Calculations on In6ReO12 (R-3) with DFT-r2SCAN yield a density of 7.57 g/cm³, an energy above competing phases of 43 meV/atom and a cohesive energy of 4.74 eV/atom.
Calculations on CeNi4Zn (P-6m2) with r2SCAN+rVV10 yield a density of 8.83 g/cm³, an energy above competing phases of 59 meV/atom, a cohesive energy of 4.57 eV/atom and a states at Fermi level of 0.91 per eV per atom.